DFT results

first intermediate in the aqueous cleavage of the Si-As bond of SiH2(OH)-AsH2 (a cluster model of arsenic-doped silicon) by acid hydrolysis with H3O⁺, 3 further explicit waters, etchant at 1 mol/L, associative path; at this point: with the bond whole by ωB97M-V/SMD//B3LYP-D4 => Si–As(leaving group) Wiberg bond index 0.81, intrinsic atomic orbital (IAO) charge on the Si center 1.07 e, IAO atomic charge on the departing As atom 0.46 e